Simulation summary

Within B2GP-PLYP-D3(BJ)//ωB97X-D3(BJ), gaseous VCl3(NHMe) (name: trichloro(methylamido)vanadium) (remark: not checked against measurements; spin-contaminated) is found to have a VEA of 2.78 eV and an adiabatic EA of 3.35 eV. gaseous GeMeI (name: iodo(methyl)germanium) was studied in r2SCAN-D4//ωB97X-D3(BJ) (remark: not checked against measurements; probably a little low, as the bonds to iodine come out too short), where its VEA equals 1.18 eV and its vertical detachment energy of the anion equals 1.45 eV. gaseous (CF3)2CO (name: hexafluoroacetone) was studied in PBE0-D3(BJ)//ωB97X-D3(BJ) (remark: not checked against measurements), where its VEA equals 0.67 eV and its vertical detachment energy of the anion equals 2.27 eV. Within ωB97M-V//ωB97X-D3(BJ), gaseous Nb(NtBu)Cl (name: (tert-butylimido)chloroniobium) (remark: not checked against measurements; spin-contaminated) is found to have a VEA of 1.07 eV.